Calculated properties

When Cu6Zn2Al (P-3m1) is calculated with r2SCAN, the E_f is -0.13 eV atom⁻¹.